Simulation summary

When RuIrSi4 (P4/mmm) is calculated with DFT-PBE, the electronic density of states near the Fermi level (within about 0.2 eV) is 0.595 states/eV per atom. We ran DFT-PBE on Ca1 O2 Se1 Sn1 (Amm2) (remark: doubtful) and found that its electronic density of states near the Fermi level (within about 0.2 eV) is 0.064 states/eV per atom. When Sr2TiNbO6 (P4/mmm) (+2.4% uniaxial strain along [110], other dimensions held) is calculated with optB88-vdW, the electronic density of states near the Fermi level (within about 0.2 eV) is 0.205 states/eV per atom. We ran DFT (LDA) on Ge1 Ni1 Pt1 Si1 (Pmn2_1) (-1.5% uniaxial strain along [010]) and found that its electronic density of states near the Fermi level (within about 0.2 eV) is 0.264 states/eV per atom, its strain energy E_s is 1.429 meV atom⁻¹ and its σ (uniaxial, tension positive) is -1.776 GPa. We ran DFT-PBEsol on B2 ZrRu (Pm-3m) and found that its electronic density of states near the Fermi level (within about 0.2 eV) is 0.297 states/eV per atom, its average Fermi velocity is 6.351 10⁵ m/s, its polycrystalline shear modulus in the Voigt-Reuss-Hill approximation is 84.54 GPa, its E_VRH is 222.2 GPa, its elastic stiffness coefficient c11 is 354.7 GPa and its elastic stiffness coefficient c12 is 121.4 GPa. When HfSnTe3S (Pm) is calculated with r²SCAN+D3(BJ) (remark: doubtful), the electronic density of states near the Fermi level (within about 0.2 eV) is 0.191 states/eV per atom. We ran PW91 on NbP (Fm-3m) and found that its electronic density of states near the Fermi level (within about 0.2 eV) is 0.708 states/eV per atom. We ran DFT-PBEsol on Co3 Cu3 Fe1 W1 (P-4m2) and found that its electronic density of states near the Fermi level (within about 0.2 eV) is 0.957 states/eV per atom, its spin polarization near the Fermi level is -39.10 % and its largest atomic spin magnetic moment is 2.785 μ_B. We ran DFT-PBE on a two-dimensional (2D) nanosheet of Ca2 Cl1 Fe1 O3 (+2% biaxial strain in its plane) (remark: doubtful) and found that its electronic density of states near the Fermi level (within about 0.2 eV) is 0.277 states/eV per atom, its spin polarization near the Fermi level is -65.31 % and its strain energy E_s is 6.695 meV atom⁻¹. We ran SCAN on Ba2ZrSnSe6 (P4/mmm) and found that its electronic density of states near the Fermi level (within about 0.2 eV) is 0.357 states/eV per atom. We ran DFT (LDA) on Au1 Ga1 Te2 (P3m1) (-2% biaxial strain in the (0001) plane) and found that its electronic density of states near the Fermi level (within about 0.2 eV) is 0.385 states/eV per atom, its strain energy E_s is 6.407 meV atom⁻¹ and its direction-averaged in-plane stress σ_ip (positive for tension) is -1.646 GPa. When Al3 Co1 Cu1 (P3m1) (-2% biaxial strain in the (11-20) plane) is calculated with DFT-PBEsol, the electronic density of states near the Fermi level (within about 0.2 eV) is 0.274 states/eV per atom and the direction-averaged in-plane stress σ_ip (positive for tension) is -6.404 GPa. When As2 Cu2 S3 Se2 Te1 (Cm) is calculated with PBE+rVV10L, the electronic density of states near the Fermi level (within about 0.2 eV) is 0.301 states/eV per atom. When Ca2 Cs1 K1 Sb2 (Pmmm) is calculated with DFT-PBEsol, the electronic density of states near the Fermi level (within about 0.2 eV) is 0.292 states/eV per atom. We ran DFT-PBE on C15 HfZn2 (Fd-3m) and found that its electronic density of states near the Fermi level (within about 0.2 eV) is 1.159 states/eV per atom. We ran DFT-PBEsol on Ag3 Ni3 Sn2 (Pm) (remark: doubtful) and found that its electronic density of states near the Fermi level (within about 0.2 eV) is 0.732 states/eV per atom.